Simulation summary

Within rev-vdW-DF2, CH₃O adsorbed on Ru(10-15) precovered with 2.4 Me-amd per nm² (1.69 nm² cell, Me-amd: N,N'-dimethylacetamidinate) is found to have a shortest interfacial O–Ru bond, adsorbate O to surface Ru of 2.08 angstrom, a C–H bond length in the adsorbate of 1.11 angstrom and a C–O bond length in the adsorbate of 1.42 angstrom.